a ferroelectric Pca2_1 ZrO$_{2}$(001) film sandwiched between N-terminated WN(0001) electrodes under short-circuit conditions (8 cation planes thick, NiAs-type WN strained to fit the film, abrupt single-domain model, polarization counted from cubic fluorite) was studied in r²SCAN+rVV10 (remark: the same calculation in HSE06 missed its lab check; the electrode is strained by up to 6.8%; an electrode reconstructed), where its electron Schottky barrier height with polarization pointing away from the interface equals 1.34 eV, its Schottky barrier for electrons Φ$_{Bn}$ (P toward the contact) equals 2.98 eV, its depth of the valence-band maximum below the electrode Fermi level (P away from the interface) equals 3.11 eV and its φ$_{Bp}$ at the interface where P points from the film into the electrode equals 1.47 eV.
Within RPBE on r²SCAN+rVV10 geometries, a ferroelectric Pca2_1 Hf$_{0.5}$Zr$_{0.5}$O$_{2}$(001) film sandwiched between Ti-terminated TiN(111) electrodes under short-circuit conditions (8 cation planes thick, ordered alloy, rock-salt TiN strained to fit the film, abrupt single-domain model, polarization counted from cubic fluorite, with 1/2 F added for each outermost cation at its top interface, polarized toward the top interface) (remark: the same calculation in HSE06 missed its lab check; sensitive to spin) is found to have an electron Schottky barrier height with polarization pointing away from the interface of 0.83 eV, a Schottky barrier for electrons Φ$_{Bn}$ (P toward the contact) of 0.67 eV, a depth of the valence-band maximum below the electrode Fermi level (P away from the interface) of 3.34 eV and a φ$_{Bp}$ at the interface where P points from the film into the electrode of 3.50 eV.
tetragonal-phase (P4mm) BaTiO$_{3}$(001) with SrO-terminated SrRuO$_{3}$(001) top and bottom contacts shorted together (17 cation planes thick, ending in TiO2, at -2% biaxial strain, cubic perovskite SrRuO3 strained to fit the film, abrupt single-domain model) was studied in PBEsol on r²SCAN+rVV10 geometries (remark: the same calculation in HSE06 missed its lab check; sensitive to spin; a band edge is near the Fermi level in r2SCAN+rVV10, so carriers may spill into the film), where its electron Schottky barrier height with polarization pointing away from the interface equals 1.05 eV, its Schottky barrier for electrons Φ$_{Bn}$ (P toward the contact) equals -0.05 eV, its depth of the valence-band maximum below the electrode Fermi level (P away from the interface) equals 0.80 eV and its φ$_{Bp}$ at the interface where P points from the film into the electrode equals 1.90 eV.
Within HSE06 band edges on the r²SCAN+rVV10 line-up, a shorted capacitor of wurtzite AlN (0001) between N-ended HfN(111) electrodes (8 cation planes thick, rock-salt HfN strained to fit the film, abrupt single-domain model) (remark: this method missed its lab check) is found to have an electron Schottky barrier height with polarization pointing away from the interface of 1.14 eV, a Schottky barrier for electrons Φ$_{Bn}$ (P toward the contact) of 2.79 eV, a depth of the valence-band maximum below the electrode Fermi level (P away from the interface) of 4.57 eV and a φ$_{Bp}$ at the interface where P points from the film into the electrode of 2.92 eV.
a polar orthorhombic Hf$_{0.5}$Zr$_{0.5}$O$_{2}$(001) thin film (space group Pca2_1) with tungsten (001) top and bottom electrodes shorted together (8 cation planes thick, ordered alloy, bcc W strained to fit the film, abrupt single-domain model, polarization counted from cubic fluorite) was studied in PBEsol with a finer k-mesh on r²SCAN+rVV10 geometries (remark: the same calculation in HSE06 missed its lab check; the electrode is strained by up to 5.2%), where its electron Schottky barrier height with polarization pointing away from the interface equals 1.18 eV, its Schottky barrier for electrons Φ$_{Bn}$ (P toward the contact) equals 1.37 eV, its depth of the valence-band maximum below the electrode Fermi level (P away from the interface) equals 2.85 eV and its φ$_{Bp}$ at the interface where P points from the film into the electrode equals 2.66 eV.
a shorted capacitor of polar (Pca21) Hf0.5Zr0.5O2 (001) between N-ended NbN(111) electrodes (8 cation planes thick, ordered alloy, rock-salt NbN strained to fit the film, abrupt single-domain model, polarization counted from cubic fluorite) was studied in RPBE on r²SCAN+rVV10 geometries (remark: the same calculation in HSE06 missed its lab check; an electrode reconstructed), where its electron Schottky barrier height with polarization pointing away from the interface equals 1.88 eV, its Schottky barrier for electrons Φ$_{Bn}$ (P toward the contact) equals 3.18 eV, its depth of the valence-band maximum below the electrode Fermi level (P away from the interface) equals 2.36 eV and its φ$_{Bp}$ at the interface where P points from the film into the electrode equals 1.06 eV.
Within PBEsol with a finer k-mesh on r²SCAN+rVV10 geometries, a ferroelectric Pca2_1 HfO$_{2}$(001) film sandwiched between Ta-terminated TaN(111) electrodes under short-circuit conditions (8 cation planes thick, rock-salt TaN strained to fit the film, abrupt single-domain model, polarization counted from cubic fluorite) (remark: the same calculation in HSE06 missed its lab check; an electrode reconstructed) is found to have an electron Schottky barrier height with polarization pointing away from the interface of 1.07 eV, a Schottky barrier for electrons Φ$_{Bn}$ (P toward the contact) of 1.69 eV, a depth of the valence-band maximum below the electrode Fermi level (P away from the interface) of 3.35 eV and a φ$_{Bp}$ at the interface where P points from the film into the electrode of 2.73 eV.
Within RPBE on r²SCAN+rVV10 geometries, a ferroelectric Pca2_1 Hf$_{0.5}$Zr$_{0.5}$O$_{2}$(001) film sandwiched between Mo(110) electrodes under short-circuit conditions (8 cation planes thick, ordered alloy, bcc Mo strained to fit the film, abrupt single-domain model, polarization counted from cubic fluorite, with 1 O added for each outermost cation at its top interface, polarized toward the top interface) (remark: the same calculation in HSE06 missed its lab check) is found to have an electron Schottky barrier height with polarization pointing away from the interface of 1.39 eV, a Schottky barrier for electrons Φ$_{Bn}$ (P toward the contact) of 1.38 eV, a depth of the valence-band maximum below the electrode Fermi level (P away from the interface) of 2.76 eV and a φ$_{Bp}$ at the interface where P points from the film into the electrode of 2.77 eV.
Within PBEsol with a finer k-mesh on r²SCAN+rVV10 geometries, the short-circuited NiAl(001)/wz-AlN(0001)/NiAl(001) heterostructure with each electrode terminated by its Al plane (8 cation planes thick, CsCl-type NiAl strained to fit the film, abrupt single-domain model) (remark: the same calculation in HSE06 missed its lab check; the electrode is strained by up to 6.0%) is found to have an electron Schottky barrier height with polarization pointing away from the interface of 1.51 eV, a Schottky barrier for electrons Φ$_{Bn}$ (P toward the contact) of 2.36 eV, a depth of the valence-band maximum below the electrode Fermi level (P away from the interface) of 2.74 eV and a φ$_{Bp}$ at the interface where P points from the film into the electrode of 1.89 eV.
Within PBEsol in Quantum ESPRESSO on r²SCAN+rVV10 geometries, a short-circuited metal-insulator-metal stack (metal: Au(111), insulator: wurtzite AlN(0001)) (8 cation planes thick, fcc Au strained to fit the film, abrupt single-domain model) (remark: the same calculation in HSE06 missed its lab check; the electrode is strained by up to 6.6%) is found to have an electron Schottky barrier height with polarization pointing away from the interface of 3.52 eV, a Schottky barrier for electrons Φ$_{Bn}$ (P toward the contact) of 2.49 eV, a depth of the valence-band maximum below the electrode Fermi level (P away from the interface) of 0.66 eV and a φ$_{Bp}$ at the interface where P points from the film into the electrode of 1.69 eV.
Within PBEsol on r²SCAN+rVV10 geometries, a short-circuited metal-insulator-metal stack (metal: Pt(111), insulator: wurtzite Al$_{0.67}$Sc$_{0.33}$N(0001)) (6 cation planes thick, ordered alloy with zigzag chains of the rarer cation, fcc Pt strained to fit the film, abrupt single-domain model) (remark: the same calculation in HSE06 missed its lab check; the film is so thin that its interfaces distort its middle) is found to have an electron Schottky barrier height with polarization pointing away from the interface of 1.66 eV, a Schottky barrier for electrons Φ$_{Bn}$ (P toward the contact) of 1.86 eV, a depth of the valence-band maximum below the electrode Fermi level (P away from the interface) of 1.20 eV and a φ$_{Bp}$ at the interface where P points from the film into the electrode of 1.00 eV.
Within HSE06 band edges on the r²SCAN+rVV10 line-up, a ferroelectric Pca2_1 Hf$_{0.5}$Zr$_{0.5}$O$_{2}$(111) film sandwiched between N-terminated WN(0001) electrodes under short-circuit conditions (6 cation planes thick, ordered alloy, NiAs-type WN strained to fit the film, abrupt single-domain model, polarization counted from cubic fluorite) (remark: this method missed its lab check; an electrode reconstructed) is found to have an electron Schottky barrier height with polarization pointing away from the interface of 2.25 eV, a Schottky barrier for electrons Φ$_{Bn}$ (P toward the contact) of 2.83 eV, a depth of the valence-band maximum below the electrode Fermi level (P away from the interface) of 3.50 eV and a φ$_{Bp}$ at the interface where P points from the film into the electrode of 2.91 eV.
Within RPBE on r²SCAN+rVV10 geometries, a short-circuited metal-insulator-metal stack (metal: Al(001), insulator: wurtzite Al$_{0.67}$Sc$_{0.33}$N(0001)) (8 cation planes thick, ordered alloy with zigzag chains of the rarer cation, fcc Al strained to fit the film, abrupt single-domain model) (remark: the same calculation in HSE06 missed its lab check; an electrode reconstructed) is found to have an electron Schottky barrier height with polarization pointing away from the interface of 0.48 eV, a Schottky barrier for electrons Φ$_{Bn}$ (P toward the contact) of 1.06 eV, a depth of the valence-band maximum below the electrode Fermi level (P away from the interface) of 2.55 eV and a φ$_{Bp}$ at the interface where P points from the film into the electrode of 1.97 eV.
Within RPBE on r²SCAN+rVV10 geometries, a shorted BaTiO$_{3}$-based FeCAP (P4mm phase, (001) orientation) with Pt(001) electrodes (17 cation planes thick, ending in BaO, fcc Pt strained to fit the film, abrupt single-domain model) (remark: the same calculation in HSE06 missed its lab check) is found to have an electron Schottky barrier height with polarization pointing away from the interface of 0.51 eV, a Schottky barrier for electrons Φ$_{Bn}$ (P toward the contact) of 0.90 eV, a depth of the valence-band maximum below the electrode Fermi level (P away from the interface) of 1.41 eV and a φ$_{Bp}$ at the interface where P points from the film into the electrode of 1.01 eV.
Within r²SCAN+rVV10, t-PbTiO$_{3}$(001) (space group P4mm) between Rh-terminated RhAl(001) electrodes in short circuit (17 cation planes thick, ending in TiO2, CsCl-type RhAl strained to fit the film, abrupt single-domain model) (remark: the same calculation in HSE06 missed its lab check; the electrode is strained by up to 7.8%; carriers spilled into the film in r2SCAN+rVV10, so barriers and fields reflect a pinned band edge, not the interface) is found to have an electron Schottky barrier height with polarization pointing away from the interface of 0.79 eV, a Schottky barrier for electrons Φ$_{Bn}$ (P toward the contact) of -0.31 eV, a depth of the valence-band maximum below the electrode Fermi level (P away from the interface) of 1.21 eV and a φ$_{Bp}$ at the interface where P points from the film into the electrode of 2.31 eV.
a ferroelectric Pca2_1 Hf$_{0.5}$Zr$_{0.5}$O$_{2}$(111) film sandwiched between Ru(0001) electrodes under short-circuit conditions (6 cation planes thick, ordered alloy, hcp Ru strained to fit the film, abrupt single-domain model, polarization counted from cubic fluorite, with La in place of all the outermost cations and 1/2 O removed for each outermost cation at its top interface, polarized toward the top interface) was studied in PBEsol on r²SCAN+rVV10 geometries (remark: the same calculation in HSE06 missed its lab check), where its electron Schottky barrier height with polarization pointing away from the interface equals 1.50 eV, its Schottky barrier for electrons Φ$_{Bn}$ (P toward the contact) equals 1.94 eV, its depth of the valence-band maximum below the electrode Fermi level (P away from the interface) equals 2.45 eV and its φ$_{Bp}$ at the interface where P points from the film into the electrode equals 2.01 eV.